OFR2 predicts that In₂ScAg₂Pd in #139 (remark: doubtful: it includes the strain energy of another functional's geometry) has a ΔE_mix vs. P4/mmm In₂ScPd₃ and P4/mmm In₂ScAg₃ of -16.34 meV per atom.

vdW-DF-cx predicts that In₄Sc₂Ag₅Pd in #107 (remark: doubtful: it includes the strain energy of another functional's geometry) has a ΔE_mix vs. P4/mmm In₂ScPd₃ and P4/mmm In₂ScAg₃ of -14.37 meV per atom.